DFT results

| compound | space group | system | functional | remark | result |
|---|---|---|---|---|---|
| SiC | F-43m | W on Si's site at the Si core of the 90° Shockley partial, Burgers vector 1/6⟨112⟩, line along ⟨110⟩, glide plane (111), core structure: glide set, with the double-period reconstruction, one defect per 12.3 Å of line | r²SCAN | this method missed its lab check in Si | binding energy to the dislocation (positive if they attract, charge +1) 1.07 eV; binding energy to the dislocation (positive if they attract, charge +2) 0.74 eV; binding energy to the dislocation (positive if they attract, charge 0) 1.24 eV |
| Si (silicon) | Fd-3m | undissociated screw dislocation with interstitial Ar at its core,, Burgers vector 1/2⟨110⟩, line along ⟨110⟩, core structure: glide set, reconstructed with a double period, one defect per 15.4 Å of line | HSE06 on r2SCAN geometries | the same calculation in r2SCAN missed its lab check; the core shifts or is rebuilt, so it depends on the defects' spacing | binding energy to the dislocation (positive if they attract, Fermi level 0.22 eV above the valence band) 5.34 eV; binding energy to the dislocation (positive if they attract, Fermi level 0.95 eV above the valence band) 5.41 eV |